## hexagonal AuGa (P6<sub>3</sub>/mmc, no. 194), on the lattice of AuSn
PBEsol results
density of states within about 0.2 eV of the Fermi level: 0.604 states/eV per atom
mean Fermi velocity: 6.874 10⁵ m/s
Drude plasma energy (mean over directions): 6.380 eV
Drude plasma energy (in the basal plane): 6.729 eV
Drude plasma energy (along c): 5.618 eV
resistivity times mean free path, ρλ (mean over directions): 10.37 10⁻¹⁶ Ω m²